[DFT-r2SCAN] a-InGaZnO₄ obtained at a quenching rate of 3 K ps⁻¹, O atom (bonded to 4 In and 1 Zn at 2.14 to 2.42 Å), no defects, quench #4 (remark: such values missed their lab check; a learned potential made the glass): electric quadrupole coupling constant C_Q of the O-17 nucleus = -2.33 MHz, quadrupolar asymmetry parameter ηQ = 0.83